Computed values

GaIn3P4 in P-43m, indium-site tin (Sn_In); hybrid DFT (HSE06); transition level above valence band (+1/0): 1.57 eV; transition level below conduction band (+1/0): 0.00 eV
Ba2GeP2 in P21/c, (001) surface, ending in Ge over Ba, from the bulk band edges; r2SCAN+rVV10; ionization energy: 3.15 eV
Mg2P2Zn in P3m1, zinc-site europium (Eu_Zn); r2SCAN with HSE06 band edges; transition level above valence band (+1/0): 0.51 eV; transition level below conduction band (+1/0): 1.14 eV
YCo2Ge2 in I4/mmm, (001) surface, ending in half a plane of Y over Ge; DFT (r2SCAN); work function: 2.86 eV